Mg14ZnGa in P-6m2; r²SCAN; modulus of elasticity in shear: 22 GPa; elastic modulus: 55.8 GPa
tetragonal Th3Bi2N2 in I4/mmm, #139; r²SCAN; modulus of elasticity in shear: 18 GPa; elastic modulus: 51 GPa
trigonal Sc2IrO6 in P321, #150; r²SCAN; modulus of elasticity in shear: 69 GPa; elastic modulus: 182 GPa
Al2Se3 in Cc; r²SCAN; modulus of elasticity in shear: 23.3 GPa; elastic modulus: 57 GPa
trigonal Ba3NiSb2O9 in P-3m1, #164; r²SCAN; modulus of elasticity in shear: 87 GPa; elastic modulus: 218 GPa
Sr2NI in R-3m; r²SCAN; modulus of elasticity in shear: 28 GPa; elastic modulus: 70 GPa
rhombohedral V2Mo2O11 in R-3m, #166; r2SCAN+U; modulus of elasticity in shear: 29 GPa; elastic modulus: 75 GPa
CoNi5 in P4/mmm; r²SCAN; modulus of elasticity in shear: 107 GPa; elastic modulus: 276 GPa
orthorhombic SnGeO4 in Cmmm, #65; PBEsol; modulus of elasticity in shear: 105 GPa; elastic modulus: 270 GPa
cubic Rb3SbSe3 in P2_13, #198; r²SCAN; modulus of elasticity in shear: 7 GPa; elastic modulus: 17 GPa
monoclinic Sc2CoGe2 in C2/m, #12; r²SCAN; modulus of elasticity in shear: 69 GPa; elastic modulus: 171 GPa
cubic ScNi4Ag in F-43m, #216; r²SCAN; modulus of elasticity in shear: 82 GPa; elastic modulus: 211 GPa
Heusler Co2HfGa; r²SCAN; modulus of elasticity in shear: 96 GPa; elastic modulus: 241 GPa
triclinic Er2Zn(SeO4)2(TeO3)2 in P-1, #2; r2SCAN+U; modulus of elasticity in shear: 30 GPa; elastic modulus: 73 GPa
hexagonal HoMgNi2As2 in P6_3/mmc, #194; r²SCAN; modulus of elasticity in shear: 55 GPa; elastic modulus: 141 GPa
rhombohedral Li2Ni2Si in R-3m, #166; r²SCAN; modulus of elasticity in shear: 63 GPa; elastic modulus: 147 GPa
tetragonal Ag2MgGeS4 in I-4, #82; r2SCAN+rVV10; modulus of elasticity in shear: 15 GPa; elastic modulus: 41 GPa
ZnIn2SnO6 in R3; r2SCAN+rVV10; modulus of elasticity in shear: 71 GPa; elastic modulus: 188 GPa
gamma-Cu2V2O7; r2SCAN+U; modulus of elasticity in shear: 40 GPa; elastic modulus: 103 GPa
orthorhombic YMn2B6 in Immm, #71; r²SCAN; modulus of elasticity in shear: 179 GPa; elastic modulus: 416 GPa
orthorhombic BaBeF4 in Pnma, #62; r2SCAN+rVV10; modulus of elasticity in shear: 22 GPa; elastic modulus: 59 GPa
MnOs in Pm-3m; r²SCAN; modulus of elasticity in shear: 140 GPa; elastic modulus: 355 GPa
TaNb2O6 in P42/mnm; r²SCAN; modulus of elasticity in shear: 106 GPa; elastic modulus: 277 GPa
tetragonal Pd4Au4Cd in I4/mmm, #139; r²SCAN; modulus of elasticity in shear: 40 GPa; elastic modulus: 111 GPa
tetragonal AgMg2GaS4 in I-42m, #121; r²SCAN; modulus of elasticity in shear: 21 GPa; elastic modulus: 57 GPa
CuAu-type NaBi; r²SCAN; modulus of elasticity in shear: 15 GPa; elastic modulus: 39 GPa
rhombohedral ZnGaAsS in R3m, #160; r²SCAN; modulus of elasticity in shear: 42 GPa; elastic modulus: 106 GPa
orthorhombic Rb2AgVSe4 in Fddd, #70; r2SCAN+rVV10; modulus of elasticity in shear: 8 GPa; elastic modulus: 22 GPa
triclinic Ba2P2TeO9 in P-1, #2; r2SCAN+rVV10; modulus of elasticity in shear: 27 GPa; elastic modulus: 71 GPa
antifluorite Rb2Te in Fm-3m, #225; r²SCAN; modulus of elasticity in shear: 5.44 GPa; elastic modulus: 14 GPa
half-Heusler VRuSb in F-43m, #216; r²SCAN; modulus of elasticity in shear: 54 GPa; elastic modulus: 147 GPa
monoclinic RbGeH in P2_1/m, #11; r²SCAN; modulus of elasticity in shear: 9 GPa; elastic modulus: 22 GPa